the gas-phase ligand exchange GaF3 + SiCl4 → GaClF2 + SiCl3F | transition-state theory with Eckart tunneling on r2SCAN-D4//ωB97X-D3(BJ) (remark: not checked against measurements; overstated, as the saddle lies below the reactants) | log10 of the rate constant in cm³ molecule⁻¹ s⁻¹ (100 °C, high-pressure limit) -12.3 | log10 of the rate constant in cm³ molecule⁻¹ s⁻¹ (200 °C, high-pressure limit) -12.7 | log10 of the rate constant in cm³ molecule⁻¹ s⁻¹ (300 °C, high-pressure limit) -13.0 | log10 of the rate constant in cm³ molecule⁻¹ s⁻¹ (400 °C, high-pressure limit) -13.1
a Ga vacancy near the interface of Si3N4 on the polar faces of Al0.25Ga0.75N, 3.9 Å into the Al0.25Ga0.75N from interface 2, the N face, (000-1), of Al0.25Ga0.75N against Si3N4, at a site bonded to 4 N | HSE06 (remark: one site in one model; a metastable level; the defect moves or rebonds away from this site; this method missed its lab check) | transition level above valence band of Al0.25Ga0.75N (+3/+2) 1.21 eV | transition level below conduction band of Al0.25Ga0.75N (+3/+2) 2.51 eV | transition level above valence band of amorphous Si3N4 (+3/+2) 0.78 eV | transition level below conduction band of amorphous Si3N4 (+3/+2) 3.67 eV | transition level above valence band of Al0.25Ga0.75N (+2/+1) 0.82 eV | transition level below conduction band of Al0.25Ga0.75N (+2/+1) 2.90 eV
free-standing fluorite (Fm-3m) CeO₂(111) slab with 5 cation layers, under -2% biaxial strain, clean surfaces | PBEsol on r2SCAN+rVV10 geometries (remark: not checked against measurements) | surface energy (mean of both faces, relative to the equally strained crystal) 0.72 J/m² | energy relative to the bulk cubic (fluorite, Fm-3m) phase without strain 234.2 meV per cation | energy of the equally strained crystal that it was cut from relative to the bulk cubic (fluorite, Fm-3m) phase without strain 13.9 meV per cation | magnitude of the difference between its faces' vacuum levels 0.00 eV
rock-salt magnesium monoxide, Ti atom occupying a Mg lattice site adjacent to an O vacancy, charge 0, spin 1, about C4v symmetry, nucleus: Ti with 5 O at 2.14 to 2.27 Å, part of the defect and with the most spin | HSE06 | net spin on the atom (in its Voronoi cell) 1.657 electrons | net s spin on the atom (in its PAW sphere) 0.015 electrons | net p spin on the atom (in its PAW sphere) 0.018 electrons | net d spin on the atom (in its PAW sphere) 1.483 electrons
B3 aluminium arsenide, As vacancy adjacent to the H interstitial, defect charge of +2 | r2SCAN (remark: such values missed their lab check, which had only other elements; one k-point can split like atoms by about 0.3 eV) | initial-state Al 2p binding-energy shift from the perfect crystal (one atom 2.0 Å from the defect's centre) 0.35 eV | initial-state Al 2p binding-energy shift from the perfect crystal (mean over 3 atoms 3.1 Å from the defect's centre) 1.23 eV
reaction Ni(CH2CHCH2)(Cp)* → Ni(Cp)* + CH2CHCH2* on Si-terminated NiSi2(111) precovered with 5.2 I per nm², lateral cell area: 1.15 nm² | harmonic transition-state theory on RPBE//rev-vdW-DF2 (remark: may be too fast, as any rise to the separated fragments isn't counted; the reactant is unbound in this method, so this means little) | log10 of the forward rate constant in s⁻¹ (200 °C) 6.4 | log10 of the forward rate constant in s⁻¹ (300 °C) 7.7 | log10 of the forward rate constant in s⁻¹ (400 °C) 8.5
rhombohedral Bi2Se3 (space group R-3m), P on Se's site, on the 6c site with 3 Bi neighbours at a mean 2.85 Å | r2SCAN+rVV10 | Bader charge of the P atom (defect charge +5) 0.37 e | Bader charge of the P atom (defect charge -1) -0.67 e
interstitial O near the interface of HfO2/SiO2 on Si(110), 1.1 Å into the amorphous HfO2 from interface 3, the second interface of SiO2 with HfO2, bonded to 3 Hf + 1 O at charge 0, bonded to 2 Hf at charge -2 | HISS (remark: one site in one model; one charge is only metastable; its depth differs with its charge; the same calculation in HSE06 missed its lab check) | transition level above valence band of Si (0/-2) -0.44 eV | transition level above valence band of Si (-1/-2) -0.55 eV
B3 aluminium antimonide, Fe atom occupying an Al lattice site, defect conc. 1E20/cm³, zero charge, 5 unpaired e⁻ | PBEsol (partly with r2SCAN force constants) + T-matrix and Boltzmann transport (remark: the same calculation in r2SCAN missed its lab check; leaves out scattering by the defect's spin or reorientation) | lattice thermal conductivity at 300 K (free paths limited by boundaries to 20 nm) 4.07 W/(m K) | lattice thermal conductivity at 300 K (free paths limited by boundaries to 100 nm) 8.55 W/(m K) | lattice thermal conductivity at 300 K (free paths limited by boundaries to 1000 nm) 16.7 W/(m K)
monoclinic HfO2 (space group P21/c), Ti on Hf's site next to interstitial Li, charge -1, spin 1, about C1 symmetry, nucleus: Hf with 7 O at 2.06 to 2.25 Å, 3.53 Å from the atom with the most spin | r2SCAN on HSE06 geometries | net spin on the atom (in its Voronoi cell) 0.006 electrons
single Nb_Ru defect in the first atomic layer of Al/Ru-terminated RuAl(110) | RPBE on rescaled rev-vdW-DF2 geometries (remark: the same calculation in rev-vdW-DF2 missed its lab check on pure metals) | substitution energy (Nb taken from solid Nb, Ru returned to solid Ru) 0.02 eV | segregation energy (from the like site 4.2 Å deep, negative if this site is favored) -0.48 eV
MoF₅* + H* -> MoF₄* + HF* on Mo/Si-terminated tetragonal MoSi₂ (110) | rev-vdW-DF2 | Mo-F distance in the transition state (breaking bond) 2.17 Å | F-H distance in the transition state (forming bond) 1.24 Å | magnitude of the transition state's imaginary frequency (rigid slab) 1017 cm-1 | net Bader charge on the adsorbate in the transition state -1.32 e | zero-point correction to the forward barrier -0.04 eV